Calculations on an In atom (bonded to 6 O; 3.79 Å from the defect) at interstitial H (charge -1; as H on metal; nearest metals In at 1.9 Å, In at 2.0 Å, Ga at 3.2 Å, Ga at 3.2 Å and In at 3.5 Å) in amorphous In-Ga-O with In:Ga = 1:2 with r2SCAN (remark: not checked against measurements; a learned potential made the glass; usually not the lowest form at this charge; includes a lasting rearrangement of the glass; without the cell's charged background, about 0.2 eV higher per unit of positive charge; with the core hole its sign may differ) yield an initial-state indium 1s core-electron binding energy minus its mean value in the film without defects of 0.21 eV and an initial-state ΔBE(In 1s) vs. the same atom without the defect of 0.17 eV.
With transition-state theory on rev-vdW-DF2//r2SCAN+rVV10, we obtain for the reaction H2(g) + C2H5* → H* + C2H6(g) (exchange with a surface group; the molecule's H atom bonds to the surface group's C atom, and the rest of the molecule stays on the surface) at a surface Ga atom on otherwise unpassivated GaN(11-20) surface (H adsorbed on a neighbouring N atom, 1.14 nm² slab cell) (remark: not checked against measurements) a log₁₀ of the rate of crossing the barrier from the gas, per free site, in s⁻¹, at p = 1 Torr and T = 700 °C of -1.8, a log₁₀ of the rate of crossing the barrier from the gas, per free site, in s⁻¹, at p = 1 Torr and T = 900 °C of -0.9 and a log₁₀ of the rate of crossing the barrier from the gas, per free site, in s⁻¹, at p = 1 Torr and T = 1100 °C of -0.3.
Calculations on an In atom (neighbours O at 2.05, 2.05, 2.14, 2.19 and 2.35 Å; nearest metal Zn at 2.84 Å; 4.97 Å from the defect) at an O vacancy with one H 3.9 Å away (charge 0; as H on metal; the missing O was bonded to 1 In and 3 Zn; the metals nearest to the vacant site are In at 1.9 Å, Zn at 1.9 Å, In at 2.4 Å, In at 2.6 Å and Zn at 3.2 Å) in amorphous In-Zn-O with In:Zn = 1:2 with HSE06 on r2SCAN geometries (remark: not checked against measurements; a learned potential made the glass; it may ionize in a larger cell; this method's Ga and In couplings were 30 to 70% too small in two measured radicals; the isotropic part lacks core polarization; this form is never the stable one in HSE06) yield a Fermi contact term for ¹¹⁵In of 34.5 MHz, a principal ¹¹⁵In hyperfine coupling constant of least magnitude of 32.9 MHz, a middle eigenvalue of the In-115 hyperfine matrix (ordered by magnitude) of 33.2 MHz and a ¹¹⁵In hyperfine interaction along the principal axis of strongest coupling of 37.4 MHz.
With r2SCAN with semicore states, we obtain for a Zn atom (bonded to 4 O at 1.92 to 2.02 Å) in amorphous Ga-Zn-O with Ga:Zn = 1:2 (melt-quench model no. 6, without defects) (remark: such values missed their lab check; a learned potential made the glass) an electric quadrupole interaction constant C_Q(⁶⁷Zn) of 17.5 MHz.
Calculations on the reaction O-InMe(dmp)* + NH3 → O-In(NH2)(dmp)* + CH4 (co-reactant's ligand exchange; following O-H* + InMe2(dmp) → O-InMe(dmp)* + CH4; the grafted In is bonded to one O of the surface; dmp = 3-dimethylaminopropyl) on α-cristobalite SiO2(101) slab with 4.9 single Si–OH groups per square nanometer of surface (1.63 nm² supercell) with HSE06-D3(BJ)//r2SCAN+rVV10 yield a calculated E_LUMO − E_HOMO of the thin slab before the step (surface states counted) of 5.44 eV, a position of the slab's highest filled level on the vacuum scale prior to the reaction step of -6.30 eV and a lowest unoccupied orbital energy of the unreacted slab on the vacuum scale of -0.86 eV.
Calculations on the reaction Hf(OCH3)2* + F* + CH3OH(g) → Hf(OCH3)3* + HF(g) at a top Hf atom (originally bonded to 6 F; already out on the surface, 6.3 Å from its lattice site) on F-terminated m-HfO2(-111) (18.3 F nm⁻²) (reconstructed surface, 1.31 nm² cell) with rev-vdW-DF2//r2SCAN+rVV10 (remark: not checked against measurements; includes a rearrangement of the surface; the surface has many rebuilt forms, and lower ones may exist; the surface is metastable, as it has a lower form) yield a ligand uptake energy (negative = exothermic) of 0.18 eV.
With r2SCAN with HSE06 band edges, we obtain for interstitial Ni in rhombohedral BaTiO3 (R3m) (remark: a lower state may be missing; a further charge may be stable) a highest stable charge q of 4 e and a lowest thermodynamically stable charge state of 0.00 e.
Calculations on a neutral N atom on Si's site in clean Si(001)-(2×1) whose top two atomic layers are Ge (2.36 nm² surface cell) with HSE06-D3(BJ)//r2SCAN+rVV10 (remark: r2SCAN+rVV10 missed its lab check; includes a rearrangement of the surface; the dopant has lost some of that site's bonds) yield an E(layer 3, between dimer rows) − E(layer 9) of 0.14 eV.
Calculations on a Ca-for-C substitution (Ca_C) in 3C-SiC (F-43m, #216) (Ca relaxes away from the ideal site, net defect charge +2, phonon scattering by carriers not included) with r2SCAN + T-matrix and Boltzmann transport (remark: this method missed its lab check on dopants that give free carriers; the defect's scattering is probably a little low; may not be converged in the phonon mesh) yield a lattice contribution to the thermal conductivity at 300 K with 1 × 10¹⁷ defects per cm³ of 502 W/(m·K), a kL (300 K, defect conc. 1e18 cm⁻³) of 477 W/(m·K), a κL at 300 K with 1 × 10¹⁹ defects/cm³ of 366 W/(m·K) and a phonon thermal conductivity at 300 K and a defect density of 1 × 10²⁰ cm⁻³ of 190 W/(m·K).
With PBEsol ΔSCF on r2SCAN geometries, we obtain for the Zn-vacancy pair (Zn_Cu–V_Cu) in cuprite Cu2O (charge 0, atom: Cu with 2 O at 1.85 to 1.86 Å, 2.7 Å from the defect) (remark: such values missed their lab check, which had only other elements) a change in copper 2p binding energy from its perfect-crystal value of 0.15 eV.
Calculations on Sn migration by the vacancy mechanism in Nb4N3 (I4/mmm) (on Nb's site, paired with a vacancy of Nb) with r2SCAN yield a Bader charge on Sn at the saddle point of 0.49 e, a μ(Sn) at the transition state of 0 μ_B, a defect relaxation volume in the saddle-point configuration of 1.5 Å^3, a d_min(Sn-N) at the TS of 2.31 Å and a d_min(Sn-Nb) at the TS of 2.95 Å.
Calculations on atomic N adsorbed on Ru(0001) precovered with 1.9 (Cp) per nm² (1.59 nm² cell) with rev-vdW-DF2 yield a shortest N–Ru bond length between adsorbate and surface of 1.91 Å.
With HSE06, we obtain for vanadium (V, which isn't a vacancy) on Hf's site in monoclinic HfO2 (P21/c) (charge -1, spin 1, about C1 symmetry, nucleus: V with 7 O at 2.02 to 2.30 Å, part of the defect and with the most spin) (remark: transition-metal guests' couplings missed their lab check; the orbital term is left out, and may be large) a weakest principal component of the vanadium-51 hyperfine coupling of -96.9 MHz, a principal ⁵¹V hyperfine coupling constant of intermediate magnitude of -144 MHz, a ⁵¹V principal hyperfine parameter Aii of greatest magnitude of -184 MHz and a core spin-polarization contribution to A_iso(⁵¹V) of -241 MHz.
With HSE06, we obtain for the C-Y pair (C_O–Y_Al) in α-Al2O3 (R-3c, #167) (charge +1, spin 1/2, about C1 symmetry, nucleus: Al with 5 O at 1.84 to 1.99 Å and 1 C at 1.98 Å, 1.98 Å from the atom with the most spin) (remark: a lower, rearranged state exists) a ²⁷Al quadrupolar coupling constant of -10.5 MHz, an EFG asymmetry parameter η of 0.53, a Voronoi spin population of the atom of 0.000 electrons, a s-orbital spin population in the atom's PAW sphere of -0.004 electrons, a local p-channel spin population (PAW-sphere projection) of -0.004 electrons and a Nd↑ − Nd↓ in the atom's PAW sphere of 0.002 electrons.
With HSE06, we obtain for a Tc-for-Si substitution (Tc_Si) in beta-Si3N4 (spin magnetic moments of 0 and 1 μB in charge states -1 and -2, respectively) (remark: such energies were too low in their lab check) an Eem^vert (e⁻ capture, initial q = -1) of 0.29 eV, a vertical electron photoionization energy of the defect in charge state -2 of 1.98 eV, a vertical emission energy for radiative hole capture at charge state -2 of 3.78 eV and an optical ionization energy (vertical) for hole detrapping from charge -1 of 5.48 eV.
Calculations on the reaction Ir(acac)(CO)2* → Ir(CO)2* + acac* on Ir(111) precovered with 6.2 CH3 per nm² (1.61 nm² cell, acac: acetylacetonate) with RPBE//rev-vdW-DF2 (remark: DFT didn't follow the whole path) yield a transition-state energy relative to the gas-phase reactant of 4.10 eV and a transition-state destabilization relative to the clean surface, both energies referenced to the gas (positive = less stable) of 3.60 eV.
With r2SCAN, we obtain for an O atom (neighbours Ga at 1.85 Å (which has 3 O), Ga at 1.93 Å (5 O), Zn at 2.10 Å (4 O), Zn at 2.20 Å (4 O); 2.34 Å from the defect) at an O vacancy with one H 2.4 Å away (charge 0; as H on metal; the missing O was bonded to 1 Ga and 3 Zn; the metals nearest to the vacant site are Ga at 1.7 Å, Zn at 2.1 Å, Zn at 2.1 Å, Zn at 2.5 Å and Ga at 3.2 Å) in amorphous Ga-Zn-O with Ga:Zn = 1:5 (remark: not checked against measurements; a learned potential made the glass; this form is never the stable one in HSE06) an isotropic ¹⁷O hyperfine constant a_iso of -57.9 MHz, a ¹⁷O hyperfine principal value (smallest in magnitude) of -44.5 MHz, an oxygen-17 principal hyperfine parameter A of intermediate magnitude of -44.8 MHz and a principal value of A(¹⁷O) with the largest magnitude of -84.4 MHz.
Calculations on an isolated Sn atom adsorbed at the B-type ledge of Hf(0001) (triangular microfacet geometry) with transition-state theory on RPBE with PBEsol's prefactor (remark: the same calculation in r2SCAN+rVV10 missed its lab check on barriers; the program warned about an electronic state; the prefactor is assumed, and may be tenfold off) yield a kex,down per path (T = 25 °C) of 1.2e+09 s⁻¹, a kex,down per path (T = 100 °C) of 5.1e+09 s⁻¹, a kex,down per path (T = 250 °C) of 2.8e+10 s⁻¹ and a kex,down per path (T = 400 °C) of 7.1e+10 s⁻¹.
Calculations on an added Zr atom in a-WSi2 (relaxation started from the biggest holes in the network, averaged over sites) with r2SCAN (remark: a learned potential made the glass) yield a Bader charge of Zr at rest of 1.47 e, a VB(Zr), relaxed site of 13.5 Å^3, a local magnetic moment of Zr in the relaxed position of 0 μ_B and a shortest Zr–X distance (X = any atom), relaxed geometry of 2.64 Å.
With HSE06, we obtain for the Si-vacancy pair (Si_Ga–V_Ga) in GaP (charge -1, spin 1/2, about C1 symmetry, nucleus: Si with 4 P at 2.22 to 2.30 Å, part of the defect, 4.54 Å from the atom with the most spin) (remark: the isotropic part lacks core polarization) a smallest-magnitude principal value of the ²⁹Si hyperfine tensor of 1.81 MHz, a ²⁹Si principal hyperfine coupling constant (intermediate in magnitude) of 2.21 MHz and a ²⁹Si A-tensor eigenvalue of greatest magnitude of 2.48 MHz.
Calculations on the gas-phase protolysis TaClI4 + HCl → TaCl2I3 + HI with PBE0-D3(BJ)//ωB97X-D3(BJ) (remark: the same calculation in ωB97M-V missed its lab check on activation energies) yield an activation enthalpy at 298 K relative to the separated reactants on the singlet surface of 5.5 kJ/mol.
With B3LYP-D4/C-PCM, we obtain for the second transition state in the aqueous oxidation of the Si-Ge bond of Si(OH)2F-GeH3 (a cluster model of SiGe) by peracetic acid (3 further explicit waters, etchant at 1 mol/L, multistep oxidation; at this point: Ge-O forms, Si-Ge breaks, O-O breaks and H transfer) an interatomic distance r(Si-Ge) for the bond to the departing group of 2.480 Å and an imaginary-mode frequency νi (magnitude) of 446 cm-1.
With r2SCAN, we obtain for an O atom (bonded to 4 In; 3.56 Å from the defect) at an O vacancy holding one H (charge +1; as H on metal; the missing O was bonded to 3 In and 1 Zn; nearest metals In at 1.8 Å, In at 2.0 Å, Zn at 2.2 Å, In at 2.4 Å and In at 3.4 Å) in amorphous In-Zn oxide (In:Zn = 5:1) (remark: not checked against measurements; a learned potential made the glass; includes a lasting rearrangement of the glass; without the cell's charged background, about 0.2 eV higher per unit of positive charge; with the core hole its sign may differ) an initial-state oxygen 1s core-electron binding energy minus its mean value in the film without defects of 0.49 eV and an initial-state ΔBE(O 1s) vs. the same atom without the defect of -0.01 eV.
Calculations on the aqueous oxidation of the Si-C bond of Si(OSiH3)2(OH)-CH3 (a cluster model of a low-k organosilicate) by peracetic acid (3 further explicit waters, etchant at 1 mol/L, multistep oxidation) with ωB97M-V/SMD//B3LYP-D4 (remark: this method missed its lab check; the change with temperature is unreliable; probably too high, as this functional overestimates saddles with a long O-O bond) yield an activation free energy at 80 °C (largest rise from the reactants or any earlier minimum) of 171.2 kJ/mol and a decadic logarithm of the Eyring–Polanyi rate per bond in s⁻¹ at 80 °C with etchant at 1 mol dm⁻³ of -12.5.
With ωB97M-V/C-PCM//B3LYP-D4, we obtain for the H2O2-induced oxidation in water of the Si–Ge linkage in a Si(OH)2F–GeH3 cluster representing SiGe (explicit solvation by 3 extra waters, 1 molar etchant, oxidation in more than one elementary step) (remark: this method missed its lab check; in ωB97M-V/SMD it lies below a neighboring minimum, so is no barrier from that side) an activation free energy ΔG‡ from the isolated reactants to TS1 at 25 °C (H transfer with formation of the Si-O bond) of 48.8 kJ/mol.
With r2SCAN, we obtain for a Ga atom (bonded to 4 O; 2.60 Å from the defect) at interstitial H (charge -1; as a hydroxyl; nearest metals Zn at 2.4 Å, Ga at 2.5 Å, Ga at 2.6 Å, Zn at 2.6 Å and Ga at 2.9 Å) in amorphous Ga-Zn-O with Ga:Zn = 1:1 (remark: not checked against measurements; a learned potential made the glass; metals trap two of the electrons; without the cell's charged background, about 0.2 eV higher per unit of positive charge; with the core hole its sign may differ) an initial-state gallium 1s core-electron binding energy minus its mean value in the film without defects of 0.01 eV and an initial-state ΔBE(Ga 1s) vs. the same atom without the defect of 0.02 eV.
Calculations on Be_i diffusion in hexagonal MoC (P-6m2, #187) with PBEsol on r2SCAN geometries (remark: not checked against measurements) yield a barrier to migration parallel to the (001) plane of 4.35 eV, an upper bound on the 3D migration barrier of 6.12 eV and a formation energy of the highest transition state for Be migration, referenced to bulk Be of 4.75 eV.
With LAK on r2SCAN geometries, we obtain for an O atom (bonded to 2 Ga and 1 Zn; 3.54 Å from the defect) at an O vacancy with one H 2.2 Å away (charge -1; as H on metal; the missing O was bonded to 2 Ga and 1 Zn; the metals nearest to the vacant site are Ga at 1.6 Å, Zn at 1.7 Å, Ga at 2.7 Å, Zn at 3.1 Å and Zn at 3.2 Å) in non-crystalline In–Ga–Zn oxide with [In]:[Ga]:[Zn] = 1:1:2 (remark: such values missed their lab check; a learned potential made the glass; metals trap two of the electrons, and in HSE06 such forms are almost never as stable as charge +1; includes a lasting rearrangement of the glass) an oxygen-17 quadrupolar coupling C_Q of 4.80 MHz.
With rev-vdW-DF2, we obtain for DMAS on bare Re(0001) (molecular adsorption, coverage 0.95 nm⁻²) (remark: the same calculation in r2SCAN+rVV10 missed its lab check) an adsorption energy E_ads (negative = exothermic) of -3.17 eV.
Calculations on the reaction of gaseous Pt(CH3)2(cod) with SiH2Cl2 to give PtH(CH3)(cod) and SiHCl2CH3 (cod: 1,5-cyclooctadiene) with ωB97X-D3(BJ) yield a molar entropy of the transition structure for elementary step 1 of 2 on the singlet PES relative to the separated reactants (298 K, 1 bar) of -190.9 J/(mol K) and a zero-point correction to the barrier measured from the separated reactants for step 1 of 2 on the singlet pathway of 6.4 kJ/mol.
Calculations on a Gd-for-Zn substitution (Gd_Zn) in cubic ordered Mg0.125Zn0.875Se (F-43m, #216) (atomically ordered alloy, substitution at the 4b Wyckoff site, 4 neighbouring Se atoms, average site–Se distance 2.47 Å) with r2SCAN yield a QTAIM charge of the Gd atom with the defect in the +1 charge state of 1.85 e.
With PBEsol on rescaled r2SCAN geometries, we obtain for cleavage along the (110) plane of cubic ZrN (Fm-3m, #225) (both surfaces Zr–N terminated, initial interplanar distance 1.62 Å at the cleavage plane) (remark: not checked against measurements; may be of another magnetic state) a relaxed cleavage energy (sum over both faces, 1×1 cell) of 5.90 J/m^2, an unrelaxed work of separation (both surfaces combined) of 6.33 J/m^2 and a maximum traction under rigid separation (estimated at the r2SCAN peak-traction opening) of 42.0 GPa.